Calculations on Pt<sub>2</sub>Au (I4/mmm, #139) with r2SCAN (remark: without LO-TO splitting) yield a maximum zone-center phonon frequency (no LO-TO splitting) of 158 cm⁻¹.